Calculated properties

[DFT (PBE)] GeHf5N8 [I-4], -0.75% biaxial strain in the (001) plane: calculated VBM–CBM gap = 1.77 eV
[DFT (PBEsol)] orthorhombic Zn4SSe2Te [Pmm2], +2% uniaxial strain along [100]: CBM effective mass = 0.10 m0
[DFT (PBE)] orthorhombic RhCoCuNi [Pmm2], Pmm2 order with 50% unlike pairs: unit-cell edge length a = 2.607 Å, b-axis length = 4.202 Å, c lattice constant = 4.457 Å, crystal density = 9.661 g/cc, average nearest-neighbor distance ⟨d_NN⟩ = 2.531 Å
[rev-vdW-DF2] GeSb2Se4, sheet (remark: doubtful: the gap is so narrow that the bands may be crossed or inverted): calculated VBM–CBM gap = 0.06 eV